When Sr3CaS4 [P4/mmm] is calculated with PET-OMat-S+D3(BJ) (machine-learned potential), the K<sub>0</sub> is 53 GPa.